Simulation summary

the reaction Mo(N(CH3)2)4* → Mo(CH3NCH2)(N(CH3)2)3* + H* on Si-terminated tetragonal MoSi2(112) precovered with 3.6 N(CH3)2 per nm², 1.65 nm² cell | RPBE//rev-vdW-DF2 (remark: the reactant is unbound in this method, so this means little) | activation barrier from the adsorbed reactant: 1.98 eV
decomposition of SiIOC(CH3)(CHC(CH3)(O))* into SiOC(CH3)(CHC(CH3)(O))* and I* on the Ni/Si termination of NiSi(010) (b < a < c axis convention) | RPBE//rev-vdW-DF2 (remark: the saddle has no imaginary mode on a rigid slab) | activation barrier from the adsorbed reactant: 0.77 eV